| formula | case | method | remark | result |
|---|---|---|---|---|
| (0001) Al0.25Ga0.75N capped with Al2O3 | N vacancy (charge -1; 4.0 Å into the Al0.25Ga0.75N from the interface at the Ga face (0001) of Al0.25Ga0.75N; nearest its centre are Al at 1.8 Å, Ga at 1.8 Å and Ga at 1.9 Å) in a stack | PBEsol on HSE06 geometries | atoms' shifts narrowly missed their lab check; one small model of the interface; the glass has partly ordered | initial-state N 1s binding-energy shift caused by the defect (mean over 2 atoms 3.1 Å from the defect's centre, the higher in value of 2 sorts there) -0.30 eV; initial-state Ga 2p binding-energy shift caused by the defect (one atom 3.1 Å from the defect's centre) -0.38 eV; initial-state N 1s binding-energy shift caused by the defect (one atom 3.2 Å from the defect's centre, the lower in value of 2 sorts there) -0.52 eV; initial-state N 1s binding-energy shift caused by the defect (mean over 2 atoms 3.2 Å from the defect's centre, the higher in value of 2 sorts there) -0.34 eV; initial-state N 1s binding-energy shift caused by the defect (one atom 3.3 Å from the defect's centre, the 3rd highest in value of 3 sorts there) -0.67 eV; initial-state N 1s binding-energy shift caused by the defect (one atom 3.3 Å from the defect's centre, the 2nd highest in value of 3 sorts there) -0.53 eV |
| SiO2 (nitrided) on SiC (4H polytype, (11-20) plane) | interstitial H (charge +1; at the interface; nearest its centre are H at 0.0 Å, N at 1.0 Å and O at 2.3 Å) in a stack | PBEsol on HSE06 geometries | atoms' shifts narrowly missed their lab check; one small model of the interface | initial-state N 1s binding-energy shift caused by the defect (one atom 1.0 Å from the defect's centre) 2.48 eV; initial-state O 1s binding-energy shift caused by the defect (one atom 2.3 Å from the defect's centre) 0.72 eV; initial-state Si 2p binding-energy shift caused by the defect (one atom 2.4 Å from the defect's centre, the lower in value of 2 sorts there) 0.89 eV; initial-state Si 2p binding-energy shift caused by the defect (mean over 2 atoms 2.4 Å from the defect's centre, the higher in value of 2 sorts there) 0.96 eV; initial-state O 1s binding-energy shift caused by the defect (one atom 2.5 Å from the defect's centre) 0.67 eV; initial-state O 1s binding-energy shift caused by the defect (one atom 2.8 Å from the defect's centre) 0.69 eV |
| Al0.25Ga0.75N/Si3N4 heterostructure formed on the polar surfaces of Al0.25Ga0.75N | N vacancy (charge +1; 5.3 Å into the amorphous Si3N4 from the interface at the N face (000-1) of Al0.25Ga0.75N; nearest its centre are Si at 1.4 Å, Si at 1.8 Å and N at 2.2 Å) in a stack | PBEsol on HSE06 geometries | atoms' shifts narrowly missed their lab check; one small model of the interface; includes a wider rearrangement of the stack | initial-state N 1s binding-energy shift caused by the defect (mean over 2 atoms 2.8 Å from the defect's centre, the lower in value of 2 sorts there) -0.07 eV; initial-state N 1s binding-energy shift caused by the defect (one atom 2.8 Å from the defect's centre, the higher in value of 2 sorts there) 0.25 eV; initial-state N 1s binding-energy shift caused by the defect (one atom 2.9 Å from the defect's centre, the lower in value of 2 sorts there) -0.06 eV; initial-state N 1s binding-energy shift caused by the defect (one atom 2.9 Å from the defect's centre, the higher in value of 2 sorts there) 0.12 eV; initial-state Si 2p binding-energy shift caused by the defect (one atom 3.0 Å from the defect's centre) -0.06 eV; initial-state N 1s binding-energy shift caused by the defect (one atom 3.1 Å from the defect's centre) 0.02 eV |